With HSE06, we obtain for the V$_{5}$Mo$_{4}$Rh(110) surface (space group P4/mmm, no. 123) (8.6 Å film) a DOS within ~0.2 eV of E$_{F}$ of 0.651 states/eV per atom. With PBEsol, we obtain for the Nb$_{2}$V$_{2}$C$_{3}$(001) surface (space group C2/m, no. 12) (5.0 Å film) a WF of 4.00 eV. Calculations on a 2D form of MgGeF$_{4}$ (space group P1, no. 1) (2 layers) with r²SCAN+rVV10 yield a computed lowest direct band-gap energy E$_{dir}$ of 4.996 eV. Calculations on a tin dopant on a lanthanum site (6-fold site) in La$_{4}$Ti$_{3}$O$_{12}$ (space group R-3, no. 148) (1 in 8) with optPBE-vdW yield a total magnetization of the cell of 1 μ_B and a maximum site-projected spin moment of 0.308 μ_B. Calculations on the FeCo$_{3}$Ni$_{8}$(10-10) surface (space group P-31m, no. 162) (11.0 Å film) with MEAM (force field) yield a γ$_{surf}$ of 2.00 J/m2. With HSE03, we obtain for a neutral Si vacancy (site 1 of 3) in Si3CGe2 (space group Cm) (36-atom cell) a DOS within ~0.4 eV of E$_{F}$ of 0.162 states/eV per atom. With LAK, we obtain for the B$_{2}$PSb(11-20) surface (space group R3m, no. 160) (8.6 Å film) a CBM depth below vacuum of 4.58 eV. With HSE06, we obtain for a nitrogen dopant on an oxygen site in CaZrTeO$_{6}$ (space group P312, no. 149) (1 in 18) a substitution energy E$_{sub}$ of 5.06 eV. Calculations on the MgTiAu$_{4}$(110) surface (space group P4/mmm, no. 123) (4.8 Å film) with r2SCAN yield an average nearest-neighbor distance of 2.739 Å, a film thickness t from the outermost nuclear positions of 2.780 Å and a shortest interatomic distance of 2.663 Å. Calculations on ordered Ba$_{0.25}$Ca$_{0.75}$Se (space group P4/mmm, no. 123) with PBEsol yield a m$_{h}$* (harmonic average over directions) of 0.391 m₀, a G$_{VRH}$ of 29.14 GPa, an E$_{Hill}$ of 72.55 GPa, a C11 of 83.05 GPa and a C12 of 41.38 GPa. With PET-OMat-S (machine-learned potential), we obtain for Ta3NbCr3 (space group P-6m2) an E$_{f}$ of -0.02 eV per atom. With MS0, we obtain for the MoRh(110) surface (space group P4/mmm, no. 123) (9.6 Å film) a DOS within ~0.2 eV of E$_{F}$ of 0.888 states/eV per atom. With HSE06, we obtain for the Lu$_{2}$ZrO$_{5}$(010) surface (space group Cmcm, no. 63) (10.9 Å film) a γ$_{surf}$ of 1.26 J/m2. Calculations on a sheet of ScHfTe4 (space group P2/m) (1 layer) with HSE12 yield a computed electronic band gap of 0.00 eV. With HSE06, we obtain for a thin (10-11)-oriented layer of Fe$_{3}$SnGe (about 8 Å thick (on the ordered crystal's own axes), with Ru for the outermost Fe) (remark: doubtful) a WF of 4.62 eV. Calculations on VFeGa (space group I4mm, no. 107) with PBEsol yield a DOS within ~0.2 eV of E$_{F}$ of 0.590 states/eV per atom, a ⟨v$_{F}$⟩ of 1.984 10⁵ m/s, a G$_{VRH}$ of 90.89 GPa, an E$_{Hill}$ of 237.1 GPa, a C11 of 324.9 GPa and a C12 of 123.7 GPa. Calculations on ordered ScPt$_{5}$Si$_{0.5}$Ge$_{0.5}$ (space group I4/mmm, no. 139) with r2SCAN yield a cell volume per atom of 15.9 A^3/atom. Calculations on BiP (space group P2/m) with HSEsol yield a DOS within ~0.4 eV of E$_{F}$ of 0.119 states/eV per atom. Calculations on the CoVO$_{4}$(100) surface (space group Cmcm, no. 63) (8.1 Å film) with PBEsol yield a WF of 5.80 eV. Calculations on the (010) surface of KBr2 (space group C2/m) (7.4 Å film) with PBEsol yield an E$_{vac}$ − E$_{VBM}$ of 5.89 eV. With optB86b-vdW, we obtain for Sc2RuCo (space group P4/mmm) (remark: doubtful) a ⟨v$_{F}$⟩ of 4.037 10⁵ m/s. Calculations on Sc$_{3}$SnO (space group P4/mbm, no. 127) with PBEsol yield a lowest optical phonon frequency at Γ (imaginary shown as negative) of 81.42 cm-1. Calculations on ordered GaP$_{0.5}$As$_{0.25}$Sb$_{0.25}$ (space group P-4m2, no. 115) with r2SCAN yield an a-axis length of 4.011 Å and a c of 11.36 Å. With HSE06, we obtain for a phosphorus dopant on a sulfur site in Pd$_{3}$S (space group Cmcm, no. 63) (6.25% P) a DOS within ~0.4 eV of E$_{F}$ of 0.315 states/eV per atom.